- Cd1 Mn1 Se2 (space group Cm), chlorine-on-selenium substitution (ClSe) (next to 3 Cd and 1 Mn), 1/16 substitution: PET-OMat-S (machine-learned potential) substitution energy -0.31 eV
- Sn7 Zr10 (space group P-31m), indium-on-tin substitution (InSn) (6-fold site), 1/14 substitution: DFT (PBEsol) substitution energy 0.93 eV
- Al2 Ga1 In1 P4 (space group R3m), cadmium-on-aluminum substitution (CdAl) (site 1 of 2), 1/8 substitution: DFT (PBEsol) substitution energy 1.76 eV
- rock-salt ZrN (space group Fm-3m), O substituting for N, 1 in 16: DFT (PBEsol) substitution energy -1.43 eV
- Hg2SeTe (space group R3m), Al substituting for Hg (next to 1 Se and 3 Te), 1 in 14: PET-OMAD-S (machine-learned potential) substitution energy -1.05 eV
- Be3 O4 Sr1 (space group P-62c), barium-on-strontium substitution (BaSr), 1/6 substitution: DFT (PBE) substitution energy 0.46 eV
- Nb5C2N3 (space group Cm), Ta substituting for Nb (site 3 of 5), 1 in 15: SevenNet-0 (machine-learned potential) substitution energy -0.18 eV
- Au3 K3 Sb2 (space group R-3m), sodium-on-potassium substitution (NaK) (14-fold site), 1/12 substitution: DFT (PBEsol) substitution energy 0.26 eV